DFT results

[HSE06] MoBa2O4 (space group No. 139), neutral B interstitial (B_i), 35-atom cell, μ_i = μ_i(pure element) (remark: doubtful: it includes the strain energy of another functional's geometry): formation energy E_f = 7.29 eV
[r²SCAN] Ga4V2Sc (space group No. 139), neutral Ga-on-vanadium antisite defect (Ga_V), 28-atom cell, μ_i = μ_i(pure element) (remark: doubtful: the cells may be in different spin or electronic states, so their differences needn't come from the stated change): formation energy E_f = 0.76 eV
[SOGGA] GaZnCa6 (space group No. 139), neutral Ga-on-Zn antisite defect (Ga_Zn), 32-atom cell, μ_i = μ_i(pure element) (remark: doubtful: it includes the strain energy of another functional's geometry): formation energy E_f = -0.48 eV
[HSE06] Nb3Ca2O8 (space group No. 12), neutral Nb vacancy defect (v_Nb) (site 2 of 2), 26-atom cell, μ_i = μ_i(pure element) (remark: doubtful: it includes the strain energy of another functional's geometry): formation energy E_f = 0.03 eV
[PET-OMat-S (machine-learned potential)] Pb7S3Se4 (space group No. 12), neutral Se-on-S antisite defect (Se_S) (site 2 of 2), 42-atom cell, μ_i = μ_i(pure element): formation energy E_f = -0.01 eV
[HSE06] GaCoSc2 (space group No. 123), neutral Sc-on-Co antisite defect (Sc_Co), 32-atom cell, μ_i = μ_i(pure element) (remark: doubtful: it includes the strain energy of another functional's geometry): formation energy E_f = 2.82 eV
[optB88-vdW] WNbS4 (space group No. 160), neutral Nb-on-W antisite defect (Nb_W) (site 1 of 2), 36-atom cell, μ_i = μ_i(pure element) (remark: doubtful: it includes the strain energy of another functional's geometry): formation energy E_f = -0.77 eV
[r²SCAN] Al8Ni4Mg (space group No. 12), neutral Ni-on-Al antisite defect (Ni_Al) (14-fold site), 26-atom cell, μ_i = μ_i(pure element): formation energy E_f = 0.18 eV
[PBEsol] RbNaPtF6 (space group P312), neutral Rb interstitial, 27-atom cell, from the pure elements: formation energy E_f = -1.39 eV
[MACE-MPA-0 (machine-learned potential)] Pt2Cu3 (space group C2/m), neutral Cu vacancy (site 1 of 2), 30-atom cell, Pt-rich: formation energy E_f = 1.08 eV
[HSE06] Sn3PdBa3 (space group No. 2), neutral Pd vacancy defect (v_Pd), 28-atom cell, μ_i = μ_i(pure element) (remark: doubtful: it includes the strain energy of another functional's geometry): formation energy E_f = 1.87 eV
[r²SCAN] Zn5PtLa6 (space group No. 12), neutral Pt-on-Zn antisite defect (Pt_Zn) (next to 8 La), 36-atom cell, μ_i = μ_i(pure element): formation energy E_f = -1.89 eV